| Compound | Symmetry | Theory | Remark | Top optical phonon [cm⁻¹] |
|---|---|---|---|---|
| Au2Ni2AsP | P4mm | PET-OMat-S (machine-learned potential) | without LO-TO splitting | 286 |